TaSi2C3 in I-4m2, (100) surface, 9.5 Å film by MS1 => density of electronic states g(E) within roughly 0.2 eV on either side of the Fermi level 0.348 states/eV per atom
Na5InO4 in Pmmn, (100) surface, 11.0 Å film by HSE06 => mean distance to the closest neighbouring atom 2.156 Å, height difference between the highest and lowest nuclei in the film 10.81 Å, separation of the closest pair of atoms 2.016 Å
SrIr2Si2 in I4/mmm, tetragonal, neutral N interstitial, 25-atom supercell by PBEsol => density of electronic states g(E) within roughly 0.4 eV on either side of the Fermi level 0.313 states/eV per atom
GdScGe in I4/mmm, tetragonal by HSE12s => density of electronic states g(E) within roughly 0.2 eV on either side of the Fermi level 0.300 states/eV per atom, spin polarization around the Fermi energy 57.60 %, largest local spin magnetic moment μ_spin 7.415 μB
Y3BiTe2 in C2/m by HISS => calculated band gap 0.00 eV
BeLa3LuS7 in P63, Br substituting for S (site 1 of 3), 1 in 14 by r2SCAN (remark: doubtful: the moment doesn't fit the electron count, so bands are partly filled on this k-mesh) => total spin moment per cell 0.501 μB, largest local spin magnetic moment μ_spin 0.147 μB
Ba3Y2MoO9 in P-3m1, neutral Ba vacancy (site 1 of 2), 30-atom cell by r2SCAN => total spin moment per cell 2 μB, largest local spin magnetic moment μ_spin 0.380 μB
IrCo3Ni in R3m, rhombohedral, (11-20) surface plane, 3.8-Å-thick slab by r2SCAN => density of electronic states g(E) within roughly 0.2 eV on either side of the Fermi level 0.920 states/eV per atom, spin polarization around the Fermi energy -58.46 %, largest local spin magnetic moment μ_spin 2.135 μB
W2Au10ZnPd3 in Amm2, orthorhombic by MACE-MPA-0 (machine-learned potential) => cell volume per atom 17.1 A^3/atom
InSbTe2 in R3m, rhombohedral, Se-for-Te substitution (site 1 of 2), site fraction 1/14 by PBEsol => substitution energy E_sub -0.22 eV
W2TiSi2C5 in P3m1, Sb substituting for Si (site 2 of 2), 1 in 8 by HSE06 => substitution energy E_sub 2.52 eV
PdPt4Ag3 in Amm2 by EAM (force field) => polycrystalline transverse sound velocity 1.779 km/s, ΘD (elastic) 240.7 K
SrCaYAgSe4 in P2/m, monoclinic by MS-PBEl => effective mass of electrons 0.47 m_0
ordered Mg0.125Zn0.875Se0.25Te0.75 in P1, triclinic by r2SCAN+rVV10 => calculated largest energy gap near the Fermi level 1.677 eV, calculated E_LUMO − E_HOMO 1.677 eV
CoB2SnO6 in R-3, rhombohedral, N-for-O substitution, site fraction 1/18 by HSE06 (remark: doubtful) => calculated largest energy gap near the Fermi level 2.595 eV
Ti4SnC2Se in P-6m2, hexagonal, (11-20) surface plane, 6.4-Å-thick slab by r2SCAN => density of electronic states g(E) within roughly 0.2 eV on either side of the Fermi level 0.616 states/eV per atom
RbNpCuS3 in Cmcm, orthorhombic by HISS => largest local spin magnetic moment μ_spin 2.900 μB
La2Pt3AgGe4 in C222, orthorhombic, Sb-for-Ge substitution (site 3 of 3), site fraction 1/12 by SevenNet-l3i5 (machine-learned potential) => substitution energy E_sub -0.01 eV
K2MnHgCl6 in P-1, triclinic, (110) surface plane, 7.2-Å-thick slab by r2SCAN (remark: not the ground state) => ionization potential 6.43 eV
Sc3NiZn2 in P2/m, monoclinic by v2-sregTM => density of electronic states g(E) within roughly 0.4 eV on either side of the Fermi level 0.728 states/eV per atom
Sc6Ru5Co in Immm, orthorhombic, neutral Sc vacancy (next to 2 Co and 6 Ru), 24-atom supercell by PBEsol => density of electronic states g(E) within roughly 0.4 eV on either side of the Fermi level 1.041 states/eV per atom
CaCuO2 in P4/mmm, tetragonal, Sn-for-Cu substitution, 8.33% Sn-doped by r2SCAN-L => density of electronic states g(E) within roughly 0.4 eV on either side of the Fermi level 0.148 states/eV per atom
SbSeCl in P3m1, trigonal, 2D sheet, layer count 1 by r2SCAN+D3(BJ) (remark: doubtful) => conduction band minimum below the vacuum level 4.39 eV
Cs2CaF4 in I4/mmm, tetragonal by r2SCAN50 => calculated largest energy gap near the Fermi level 11.75 eV, calculated E_LUMO − E_HOMO 11.75 eV